Calculated properties

| Compound | Space group | Case | Theory | Remark | Result |
|---|---|---|---|---|---|
| ferroelectric Pca2_1 HfO2(001) film sandwiched between Ti-terminated TiN(111) electrodes under short-circuit conditions | - | 8 cation planes thick, rock-salt TiN strained to fit the film, abrupt single-domain model, polarization counted from cubic fluorite, with 1 O removed for each outermost cation at its top interface | LDA on r2SCAN+rVV10 geometries | not checked against measurements; electrons in the film probably pin an interface's barrier; such voltages were far off in lab checks, mostly with the wrong sign | (φ_n^top − φ_n^bottom)/e at zero displacement field -0.28 V |
| luzonite Ga0.75Al0.25As | P-43m | point defect Na_Ga, alloy with an ordered atomic arrangement | r2SCAN with HSE06 band edges | such peaks were too low in GaN | emission peak energy for radiative electron capture in charge state -1 0.80 eV |
| H-terminated Si(100)-(2×1) (one H per dimer atom) | - | etch step F2(g) → F (on the site's neighbour Si) + F (on the site's neighbour Si), with the surface's Si-Si and As-Si parted (the first reaction of F2 near the Si-Si back bond of (*Si)2(*SiH)SiH; doped with As; As in place of a subsurface Si, two bonds from the site), supercell cross-section 1.18 nm² | r2SCAN+rVV10 | not checked against measurements; a state is metallic, and so sensitive to the k-mesh; for very heavy doping, and the dopant's effect is uncertain by about 0.1 eV | product energy minus the sum of the isolated reactant energies -7.09 eV |
| the reaction IrCp(CO)2* → IrCp(CO)* + CO* on Ir(111) | - | - | harmonic transition-state theory on optB88-vdW//rev-vdW-DF2 | the same calculation in rev-vdW-DF2 missed its lab check on barriers; an adsorbate's ring lies on the surface, and has nearly left its metal | base-10 logarithm of the forward reaction rate constant in s⁻¹ at 200 °C 10.1; base-10 logarithm of the forward reaction rate constant in s⁻¹ at 300 °C 10.7; base-10 logarithm of the forward reaction rate constant in s⁻¹ at 400 °C 11.1 |
| amorphous In-Zn oxide (In:Zn = 5:1) | - | O atom (bonded to 2 In and 1 Zn at 1.89 to 2.09 Å), defect-free, quenched sample 5 | LAK on r2SCAN geometries | such values missed their lab check; a learned potential made the glass | ¹⁷O quadrupole coupling C_Q (eQV_zz/h) 4.87 MHz |
| M-phase (P21/c) ZrO2 (101) film with 8 layers of metal ions and vacuum on both sides | - | H2O adsorbed on both faces, 3 per 42 Å² on each | PBEsol on r2SCAN+rVV10 geometries | not checked against measurements; sensitive to the arrangement of H | absolute difference in E_vac between the top and bottom surfaces 0.01 eV |
| the gas-phase dissociative electron attachment e⁻ + TeH(OtBu) → Te(OtBu) + H⁻ | - | - | ωB97M-V//ωB97X-D3(BJ) | not checked against measurements | thermochemical threshold at 0 K 1.81 eV |
| near-interface V_O–H complex for SiO2 on polar-face 4H-SiC | - | a-SiO2, 3.1 Å from interface 1 with the Si-terminated (0001) face of 4H-SiC | HSE06 hybrid DFT | one site in one model; its rebonding leaves an atom further out short of a bond; this method missed its lab check | position of the 0/-1 charge transition level relative to the valence-band maximum of 4H-SiC 3.12 eV |
| bare rutile TiO2(110) | - | surface O atom (bonded to H and 2 Ti; donating an H bond to N; level with the adsorbate-free surface's top heavy atom) beside the adsorbed product of the step NH3 → NH2* + H* (NH3 dissociates at a bond to H), coverage 0.87 per nm² | r2SCAN+rVV10 | the product may have lower forms | d(O–H) 0.99 Å; d(O–Ti) 2.01 Å; hydrogen-bond distance from the donated H to the N acceptor 2.00 Å |
| the transition state of the gas-phase ligand exchange Ru(acac)2(CO)2 + Al(CH3)3 → Ru(acac)(CH3)(CO)2 + Al(acac)(CH3)2 | - | singlet path; acac: acetylacetonate | ωB97X-V | - | abs(ν_imag) 127 cm-1; Hirshfeld partial charge summed over the first reactant's atoms 0.29 e |
| gas-phase reaction AlMe2(NiPr2) → AlHMe2 + iPrN=CMe2 | - | - | transition-state theory on r2SCAN-D4//PBE0-D3(BJ) | not checked against measurements; the saddle lies below the separated products | log10 of the HPL rate constant k∞ in s⁻¹ at 200 °C 0.8 |
| V_P near the Al2O3/InP(001) interface with In termination | - | d = 8.0 Å from interface 1 on the InP side, upper InP (001) face with cation termination contacting Al2O3, 4×In coordination | TASK | one site in one model; the same calculation in HSE06 missed its lab check | effective Hubbard correlation energy U of the defect at charge 0 -0.14 eV |
| heavily germanium-doped ZnO (P63mc, 2.78% of the zinc replaced, 1.2×10²¹ dopant atoms/cm³) | - | neutral dopant in a 3m configuration, repeated periodically, cell clamped at the dopant-free r2SCAN lattice, SO coupling ignored | LAK on r2SCAN geometries | not checked against measurements; another form is close in energy, and other methods may prefer it | doped-to-undoped band velocity ratio at the Fermi surface, corrected for supercell band folding 0.99; fraction of spectral weight remaining in the unfolded band at the Fermi surface (FS) 91 %; projection of the band onto Ge atoms at the Fermi surface 4.0 %; replaced-atom character of the undoped band at the Fermi surface 1.2 % |
| bare RuAl(110) | - | ordered monolayer of the phosphonic acid C12H24F3O3P (R-PO(OH)2 → RPO3H* + ½ H2, R = 12,12,12-trifluorododecyl), 3.99 molecules per nm², 1 per cell | rev-vdW-DF2 | this kind of calculation missed its lab check; r2SCAN+rVV10's magnetism here may be an artefact | monolayer thickness (top atom of the uncoated surface to top atom of the molecules, excluding H) 15.1 Å |
| otherwise clean GaSb(110) | - | reaction C2H5* → H* + C2H4(g) (β-hydride elimination; the group's β H atom goes to a surface Sb atom that is three or more bonds from its site) at two bonded surface atoms (Ga-C2H5 and bare Sb), 1.58 nm² cell | HSE06-D3(BJ)//r2SCAN+rVV10 | not checked against measurements | desorption energy of the gaseous product 0.40 eV |
| amorphous SiO2 between Mo(110) electrodes with 1.8 more O per nm² | - | Si atom (bonded to 4 O at 1.57 to 1.67 Å; 3.0 Å from the defect's centre; 4.5 Å into the amorphous SiO2 from the electrode's outer plane) at Mg on Si's site (3.2 Å into the amorphous SiO2 from the electrode's outer plane) in a stack | PBEsol ΔSCF on r2SCAN geometries | atoms' shifts narrowly missed their lab check; one small model of the interface; the stack has a lower, rebuilt form; includes a wider rearrangement of the stack; the oxide's binding energies are probably too high | Fermi-level-referenced Si 2p binding energy (calibrated with one measured line) 102.97 eV |